Simulation summary

r²SCAN+D4 run on Rb3NaBe2F8 (P-3m1), neutral v_{Rb} (12-fold site), 28-atom cell finished: net spin moment of the cell = 1 μB, largest spin moment on one atom = 0.187 μB
HISS run on L12 FePd3 (Pm-3m), Pb substituting for Fe, 1 in 8 (remark: doubtful) finished: net spin moment of the cell = 32.45 μB
LDA run on Fe2NiAl3 (P4/mmm), Pb_{Al} (next to 6 Al and 8 Fe), 1 in 12 (remark: doubtful) finished: net spin moment of the cell = 0.000 μB
LDA run on Ba3SrNb2O9 (P-3m1), Cl_{O} (6-fold site), 1 in 18 (remark: doubtful) finished: net spin moment of the cell = 0.037 μB, largest spin moment on one atom = 0.011 μB
SCAN run on KAgF4 (I4/mcm), O substituting for F, 12.5% O finished: net spin moment of the cell = 1 μB, largest spin moment on one atom = 0.795 μB
LDA run on 3R-moly disulfide (R3m), Ge_{Mo}, 1 in 16 (remark: doubtful) finished: net spin moment of the cell = 0.001 μB
r²SCAN+D3(BJ)-ATM run on lithium tetrathiophosphate (Li3PS4) (Pmn21), N_{S} (site 2 of 3), 1 in 16 finished: net spin moment of the cell = 1 μB, largest spin moment on one atom = 0.458 μB
r²SCAN run on delafossite ScCuO2 (R-3m), Sn_{Sc}, 1 in 13 finished: net spin moment of the cell = 1 μB, largest spin moment on one atom = 0.212 μB
PBEsol run on silver fluoborate (AgBF4) (Cmcm), O_{F} (site 1 of 2), 1 in 24 finished: net spin moment of the cell = 1 μB, largest spin moment on one atom = 0.290 μB
LDA run on SnGeS3 (P21/c), Br_{S} (site 2 of 3), 1 in 24 finished: net spin moment of the cell = 1 μB, largest spin moment on one atom = 0.365 μB
PBEsol run on Ga2GeO5 (Pnnm), Cd substituting for Ga (6-fold site), 1 in 8 (remark: doubtful) finished: net spin moment of the cell = 0.500 μB, largest spin moment on one atom = 0.113 μB
TASK run on Mg4HfSnO8 (F-43m), neutral Li interstitial, 28-atom cell (remark: doubtful) finished: net spin moment of the cell = 0.111 μB, largest spin moment on one atom = 0.033 μB
r²SCAN run on CsMg2Zn2As3 (Pmmm), neutral As interstitial, 32-atom cell (remark: doubtful) finished: net spin moment of the cell = 0.333 μB, largest spin moment on one atom = 0.067 μB
r²SCAN run on Cu2HgSiS4 (Pmn21), Ru substituting for Cu, 1 in 8 finished: net spin moment of the cell = 3 μB, largest spin moment on one atom = 1.911 μB
PBEsol run on Hf4N3 (R3m), Ti_{Hf} (site 2 of 4), 1 in 16 (remark: doubtful) finished: net spin moment of the cell = 0.208 μB
PBEsol run on Sr2ZnO3 (Immm), neutral Zn vacancy, 30-atom cell finished: net spin moment of the cell = 1.954 μB, largest spin moment on one atom = 0.167 μB
LDA run on BaTl2Cr2O8 (R-3m), neutral O_{i}, 26-atom cell finished: net spin moment of the cell = 2 μB, largest spin moment on one atom = 1.146 μB
HSE06 run on tetragonal ZrOS (P4/nmm), neutral Zr vacancy, 24-atom cell (remark: doubtful) finished: net spin moment of the cell = 0.500 μB, largest spin moment on one atom = 0.448 μB
r²SCAN+rVV10 run on tungsten(IV) chloride (WCl4) (C2/m), neutral v_{Cl} (site 2 of 3), 40-atom cell finished: net spin moment of the cell = 1 μB, largest spin moment on one atom = 0.495 μB
BEEF-vdW run on CaSnF6 (Fm-3m), Ga substituting for Sn, 1 in 4 finished: net spin moment of the cell = 1 μB, largest spin moment on one atom = 0.143 μB
r²SCAN+rVV10 run on wolframite-type indium orthovanadate (P2/c), Se_{In}, 1 in 8 finished: net spin moment of the cell = 1 μB, largest spin moment on one atom = 0.733 μB
r²SCAN run on Li2SrSe2 (P-3m1), neutral Sr_{i}, 30-atom cell (remark: doubtful) finished: net spin moment of the cell = 0.251 μB, largest spin moment on one atom = 0.020 μB
PBEsol run on ε-FeSi (P213), In substituting for Fe, 1 in 16 (remark: doubtful: the moment doesn't fit the electron count, so bands are partly filled on this k-mesh) finished: net spin moment of the cell = 1.579 μB, largest spin moment on one atom = 0.284 μB
r²SCAN run on Co3CuAl3 (R3m), Hg_{Al} (next to 6 Al and 6 Co), 16.7% Hg (remark: doubtful: the result may have an error that comes from the set-up or the analysis) finished: net spin moment of the cell = 8.466 μB